Computed values

Formula & Case & Functional & Remark & Average initial-state O 1s BE shift vs. the same atoms in the defect-free cell [eV] \\
\hline
a-GaZnO (Ga:Zn = 1:2) & 12 O atoms (those within 4 Å of the defect) at interstitial H (charge -1; as H on metal; nearest metals Zn at 1.6 Å, Zn at 1.7 Å, Zn at 2.9 Å, Ga at 3.0 Å and Zn at 3.2 Å) & r2SCAN & not checked against measurements; a learned potential made the glass; usually not the lowest form at this charge; without the cell's charged background, about 0.2 eV higher per unit of positive charge & -0.06 \\
amorphous In-Ga-Zn oxide (In:Ga:Zn = 4:2:3) & 13 non-hydroxyl O atoms (those within 4 Å of the defect) at interstitial H (charge -1; as a hydroxyl; nearest metals Zn at 2.3 Å, Ga at 2.5 Å, Zn at 2.6 Å, In at 2.8 Å and Zn at 2.9 Å) & r2SCAN & not checked against measurements; a learned potential made the glass; it may ionize in a larger cell; metals trap two of the electrons, and in HSE06 such forms are almost never as stable as charge +1; includes a lasting rearrangement of the glass; without the cell's charged background, about 0.2 eV higher per unit of positive charge & -0.08 \\